Simulation summary

amorphous In-Ga-Zn oxide (In:Ga:Zn = 3:2:1), O atom (neighbours Ga at 1.85 Å (which has 4 O), In at 2.07 Å (4 O), In at 2.22 Å (5 O); 2.97 Å from the defect) at an O vacancy holding one H (charge 0; as H on metal; the missing O was bonded to 4 In; nearest metals In at 2.1 Å, In at 2.1 Å, In at 2.1 Å, In at 2.6 Å and In at 2.9 Å) / HSE06 on r2SCAN geometries (remark: not checked against measurements; a learned potential made the glass; it may ionize in a larger cell; this form is never the stable one in HSE06) / ¹⁷O isotropic hyperfine coupling constant -17.2 MHz / principal value of A(¹⁷O) with the smallest magnitude -7.4 MHz / principal value of A(¹⁷O) with the second-largest magnitude -7.6 MHz / ¹⁷O hyperfine coupling A_zz (largest-magnitude principal value) -36.7 MHz
amorphous indium gallium zinc oxide with an atomic ratio of In:Ga:Zn = 4:2:3, O atom (neighbours Ga at 1.97 Å (which has 6 O), In at 2.10 Å (5 O), In at 2.11 Å (4 O); 3.18 Å from the defect) at an O vacancy with one H 3.1 Å away (charge 0; as H on metal; the missing O was bonded to 1 In, 1 Ga and 2 Zn; the metals nearest to the vacant site are Zn at 1.9 Å, In at 2.2 Å, In at 2.4 Å, Ga at 2.7 Å and Ga at 3.4 Å) / r²SCAN (remark: not checked against measurements; a learned potential made the glass; it may ionize in a larger cell; this form is never the stable one in HSE06) / ¹⁷O isotropic hyperfine coupling constant -66.7 MHz / principal value of A(¹⁷O) with the smallest magnitude -57.2 MHz / principal value of A(¹⁷O) with the second-largest magnitude -57.5 MHz / ¹⁷O hyperfine coupling A_zz (largest-magnitude principal value) -85.3 MHz
amorphous In-Ga-Zn oxide (In:Ga:Zn = 1:3:6), O atom (neighbours Ga at 1.84 Å (which has 4 O), Ga at 1.90 Å (4 O), Zn at 2.00 Å (4 O); 2.46 Å from the defect) at an O vacancy with one H 2.4 Å away (charge 0; as H on metal; the missing O was bonded to 1 Ga and 2 Zn; the metals nearest to the vacant site are Zn at 1.6 Å, Ga at 1.8 Å, Ga at 2.7 Å, Zn at 2.9 Å and Zn at 3.4 Å) / r²SCAN (remark: not checked against measurements; a learned potential made the glass; this form is never the stable one in HSE06) / ¹⁷O isotropic hyperfine coupling constant -33.5 MHz / principal value of A(¹⁷O) with the smallest magnitude -25.8 MHz / principal value of A(¹⁷O) with the second-largest magnitude -26.0 MHz / ¹⁷O hyperfine coupling A_zz (largest-magnitude principal value) -48.9 MHz
low-density non-crystalline InGaZnO4 (mass density 5.24 g/cm³), O atom (neighbours Ga at 1.84 Å (which has 3 O), Ga at 1.85 Å (4 O), Zn at 2.13 Å (4 O); 3.4 Å from the defect) at an O vacancy holding one H (charge 0; as H on metal; the missing O was bonded to 2 Ga and 1 Zn; nearest metals Zn at 1.6 Å, Ga at 1.9 Å, Ga at 2.7 Å, Zn at 2.8 Å and Zn at 3.6 Å) / HSE06 on r2SCAN geometries (remark: not checked against measurements; a learned potential made the glass; this form is never the stable one in HSE06) / ¹⁷O isotropic hyperfine coupling constant -38.6 MHz / principal value of A(¹⁷O) with the smallest magnitude -27.4 MHz / principal value of A(¹⁷O) with the second-largest magnitude -27.9 MHz / ¹⁷O hyperfine coupling A_zz (largest-magnitude principal value) -60.6 MHz
Ga-Zn-O in the amorphous phase (Ga:Zn at. ratio 5:1), O atom (neighbours Ga at 1.84 Å (which has 3 O), Ga at 1.87 Å (4 O), Ga at 1.94 Å (5 O); 2.93 Å from the defect) at an O vacancy with one H 2.5 Å away (charge 0; as H on metal; the missing O was bonded to 2 Ga and 1 Zn; the metals nearest to the vacant site are Ga at 1.7 Å, Ga at 1.8 Å, Zn at 2.4 Å, Ga at 2.9 Å and Ga at 3.1 Å) / HSE06 on r2SCAN geometries (remark: not checked against measurements; a learned potential made the glass; this form is never the stable one in HSE06) / ¹⁷O isotropic hyperfine coupling constant -38.7 MHz / principal value of A(¹⁷O) with the smallest magnitude -27.4 MHz / principal value of A(¹⁷O) with the second-largest magnitude -27.8 MHz / ¹⁷O hyperfine coupling A_zz (largest-magnitude principal value) -61.1 MHz
amorphous indium gallium zinc oxide with an atomic ratio of In:Ga:Zn = 5:1:3, O atom (neighbours In at 2.09 Å (which has 5 O), In at 2.09 Å (4 O), In at 2.20 Å (6 O), Zn at 2.21 Å (5 O); 2.74 Å from the defect) at an O vacancy with one H 2.3 Å away (charge 0; as H on metal; the missing O was bonded to 3 In and 1 Zn; the metals nearest to the vacant site are In at 1.9 Å, In at 2.0 Å, In at 2.7 Å, Zn at 2.7 Å and In at 3.4 Å) / LAK on r2SCAN geometries (remark: not checked against measurements; a learned potential made the glass; the structure isn't a minimum in HSE06; this form is never the stable one in HSE06) / ¹⁷O isotropic hyperfine coupling constant -36.3 MHz / principal value of A(¹⁷O) with the smallest magnitude -26.9 MHz / principal value of A(¹⁷O) with the second-largest magnitude -27.2 MHz / ¹⁷O hyperfine coupling A_zz (largest-magnitude principal value) -54.8 MHz